Simulation summary

Au3InSb2 (I4/mmm); HSE06; near-Fermi-level density of states (DOS, window half-width ≈ 0.2 eV): 0.338 states/eV per atom